ScZr3Ru4 in R-3m, (10-10) surface, 3.9 Å film by r2SCAN -> E_vac − EF 3.5 eV